DFT results

* GaP [F-43m], interstitial H at the P core of the Lomer edge dislocation, Burgers vector 1/2⟨110⟩, line along ⟨110⟩, glide plane (001), core structure: 5/7 ring, one defect per 15.4 Å of line: r²SCAN (remark: the crystal between the cell's cores is strongly sheared) H nearest-neighbour distance at the dislocation core (q = -1) 1.60 angstrom, Löwdin charge on H at the dislocation core in charge state -1 -0.14 e, distance r from the core center, most stable site, charge state -1 1.8 angstrom, Voronoi excess volume, before segregation, of its most favourable core site at charge -1 12.4 %
* boron nitride [F-43m], interstitial H at the perfect screw dislocation, Burgers vector 1/2⟨110⟩, line along ⟨110⟩, lowest core structure found, one defect per 10.2 Å of line: r²SCAN nearest-neighbour distance of H in the bulk, charge state +1 1.00 angstrom, Löwdin partial charge of H in the bulk for the +1 charge state 0.30 e
* tantalum [Im-3m], H on an interstitial site at the 1/2⟨111⟩ dislocation of screw character, Burgers vector 1/2⟨111⟩, line along ⟨111⟩, one defect per 8.5 Å of line: PBEsol shortest interatomic distance to H in the bulk crystal 1.90 angstrom, q_Löwdin(H), bulk -0.10 e